Computed values

| Crystal | System | Functional | Remark | Initial-state ΔBE(O 1s) vs. the O mean in the defect-free film [eV] | ΔEB(O 1s, initial state) with respect to the same site in the defect-free cell [eV] |
|---|---|---|---|---|---|
| amorphous InGaZnO4 of low density (5.24 g/cm³) | O atom (bonded to 2 In and 1 Ga; 3.88 Å from the defect) at interstitial H (charge +1; as a hydroxyl; nearest metals Zn at 2.4 Å, In at 2.6 Å, Zn at 2.6 Å, Zn at 2.8 Å and In at 2.9 Å) | DFT-r2SCAN | not checked against measurements; a learned potential made the glass; without the cell's charged background, about 0.2 eV higher per unit of positive charge; with the core hole its sign may differ | 0.31 | 0.29 |